First-principles data

ordered BaAuAgSn$_{1.5}$Ge$_{0.5}$ (C2, No. 5) was studied in DFT (PBEsol), where its density of states within about 0.4 eV of the Fermi energy equals 0.371 states/eV per atom, its Hill-averaged shear modulus G$_H$ equals 27.82 GPa, its VRH-averaged elastic modulus E equals 72.86 GPa, its highest Γ-point phonon frequency of the simulation cell equals 198.3 1/cm, its Voigt-Reuss-Hill Poisson ratio ν$_{VRH}$ equals 0.309 and its isotropic aggregate V$_P$ equals 3.394 km s⁻¹.
Within WC, CSi$_3$ (P3m1, No. 156) (at 3 GPa) is found to have a density of states within about 0.4 eV of the Fermi energy of 0.203 states/eV per atom.
Within DFT (PBEsol), Ga$_2$Hf$_3$Mo (P2/m, No. 10) is found to have a density of states within about 0.4 eV of the Fermi energy of 0.410 states/eV per atom and a highest Γ-point phonon frequency of the simulation cell of 234.1 1/cm.
NbMo5 (P2/m) was studied in hybrid DFT (HSE06), where its density of states within about 0.4 eV of the Fermi energy equals 0.419 states/eV per atom.
Cd$_3$SeTe$_2$ (C2/c, No. 15) was studied in DFT-LDA, where its density of states within about 0.4 eV of the Fermi energy equals 0.350 states/eV per atom.
Zr5TaAl3C3 (Cm) was studied in HSE03, where its density of states within about 0.4 eV of the Fermi energy equals 0.357 states/eV per atom and its ΔH$_{mix}$ relative to Zr$_2$AlC (R3m) and Ta$_2$AlC (R3m) equals -8.636 meV per atom.
Within DFT (r2SCAN), Al$_4$Ir$_5$Mo$_2$Ru (I4/mmm, No. 139) is found to have a density of states within about 0.4 eV of the Fermi energy of 0.286 states/eV per atom.
PtSeTe (P2$_1$/m, No. 11) was studied in DFT-LDA, where its density of states within about 0.4 eV of the Fermi energy equals 0.368 states/eV per atom.
Within N12, NbNiTa (Cmmm, No. 65) is found to have a density of states within about 0.4 eV of the Fermi energy of 0.861 states/eV per atom and a highest Γ-point phonon frequency of the simulation cell of 248.7 1/cm.
Within vdW-DF2, Pt (Fm$\bar{3}$m, No. 225) is found to have a density of states within about 0.4 eV of the Fermi energy of 1.793 states/eV per atom, an orientationally averaged unscreened plasma frequency of 7.558 eV and a product of resistivity and electron mean free path, averaged over directions of 3.980 10⁻¹⁶ Ω m². Experiment gives it a plasma energy of 5.15 eV (fcc, optical).
CoSiTi (P4/nmm, No. 129) was studied in DFT (PBEsol), where its density of states within about 0.4 eV of the Fermi energy equals 0.742 states/eV per atom and its highest Γ-point phonon frequency of the simulation cell equals 429.3 1/cm.
Within r2SCAN+SOC, SrCaPt2Ga (C2) is found to have a density of states within about 0.4 eV of the Fermi energy of 0.394 states/eV per atom and a ΔH$_{mix}$ relative to Ca$_2$Pt$_2$Ga (Immm) and Sr$_2$Pt$_2$Ga (Immm) of 10.40 meV per atom.
InNi$_2$Sn (P$\bar{6}$m2, No. 187) was studied in BEEF-vdW, where its density of states within about 0.4 eV of the Fermi energy equals 0.555 states/eV per atom.
Within DFT (r2SCAN), Cl$_2$Te$_2$Zr (C2/m, No. 12) is found to have a density of states within about 0.4 eV of the Fermi energy of 0.170 states/eV per atom.
Within WC, C2GeSi5 (Pmm2) is found to have a density of states within about 0.4 eV of the Fermi energy of 0.077 states/eV per atom.
InKS (Pnma, No. 62) was studied in hybrid DFT (HSE06), where its density of states within about 0.4 eV of the Fermi energy equals 0.125 states/eV per atom, its Hill-averaged shear modulus G$_H$ equals 10.62 GPa, its VRH-averaged elastic modulus E equals 28.56 GPa, its Voigt-Reuss-Hill Poisson ratio ν$_{VRH}$ equals 0.344, its isotropic aggregate V$_P$ equals 3.462 km s⁻¹ and its S-wave velocity of the polycrystalline material equals 1.687 km s⁻¹.
Within DFT (PBEsol), Ag$_2$Au$_2$PdPtY$_2$ (C222, No. 21) is found to have a density of states within about 0.4 eV of the Fermi energy of 0.384 states/eV per atom, a Hill-averaged shear modulus G$_H$ of 45.80 GPa, a VRH-averaged elastic modulus E of 123.1 GPa, a highest Γ-point phonon frequency of the simulation cell of 204.2 1/cm, a ΔH$_{mix}$ relative to YPdAuAg (I$\bar{4}$m2) and YPtAuAg (I$\bar{4}$m2) of -1.154 meV per atom and a Voigt-Reuss-Hill Poisson ratio ν$_{VRH}$ of 0.343.
Within hybrid DFT (HSE06), C$_6$Hf$_4$MoNb (C2/m, No. 12) is found to have a density of states within about 0.4 eV of the Fermi energy of 0.202 states/eV per atom.
Within DFT (PBEsol), RuIr3 (Pm-3m) is found to have a density of states within about 0.4 eV of the Fermi energy of 0.915 states/eV per atom and a highest Γ-point phonon frequency of the simulation cell of 243.5 1/cm.
Within DFT (PBEsol), Ni$_4$O$_3$Se (I$\bar{4}$2m, No. 121) is found to have a density of states within about 0.4 eV of the Fermi energy of 0.660 states/eV per atom, a Hill-averaged shear modulus G$_H$ of 31.46 GPa, a VRH-averaged elastic modulus E of 88.51 GPa, a highest Γ-point phonon frequency of the simulation cell of 590.2 1/cm, a ΔH$_{mix}$ relative to NiO (P42/mmc) and NiSe (P42/mmc) of 188.5 meV per atom and a Voigt-Reuss-Hill Poisson ratio ν$_{VRH}$ of 0.407.
Within DFT (PBEsol), Ge$_4$Ti$_4$V$_3$Zr (I$\bar{4}$2m, No. 121) is found to have a density of states within about 0.4 eV of the Fermi energy of 0.715 states/eV per atom, a Hill-averaged shear modulus G$_H$ of 46.73 GPa, a VRH-averaged elastic modulus E of 127.0 GPa, a highest Γ-point phonon frequency of the simulation cell of 350.3 1/cm, a Voigt-Reuss-Hill Poisson ratio ν$_{VRH}$ of 0.359 and an isotropic aggregate V$_P$ of 5.721 km s⁻¹.
Within HSE12s, Mn$_2$Ta$_3$Ti$_4$V (Amm2, No. 38) (remark: doubtful: it relaxed to a cell whose proportions differ from the given one's by over 8%) is found to have a density of states within about 0.4 eV of the Fermi energy of 0.706 states/eV per atom and a ΔH$_{mix}$ relative to Ti$_2$V$_2$Mn (I4/mmm) and Ti$_2$Ta$_2$Mn (I4/mmm) of 47.32 meV per atom.
Within AM05, MgY2Ni (Cmmm) is found to have a density of states within about 0.4 eV of the Fermi energy of 0.809 states/eV per atom.
Within WC, Y2Zn2NiPtGe4 (C222) is found to have a density of states within about 0.4 eV of the Fermi energy of 0.238 states/eV per atom.